Calculated properties

Task: estimate the HSE06 result for P on the Si site adjacent to Ti on the Si site in β-N4Si3 (spin-1/2 center with charge -2 and roughly C1 symmetry).
Answer: total nitrogen spin population 0.09 electrons, total phosphorus spin population 0.01 electrons, total silicon spin population 0.05 electrons and total titanium spin population 0.84 electrons